First-principles data

- zinc-blende GeSi (space group F-43m), Ir on Si's site: DD-RSH-CAM distance from the Ir atom to its nearest neighbour, Ge (charge +1) 2.40 Å, displacement of the Ir atom from the lattice site (charge +1) 0.08 Å, distance from the Ir atom to its nearest neighbour, Ge (charge -1) 2.33 Å, displacement of the Ir atom from the lattice site (charge -1) 0.28 Å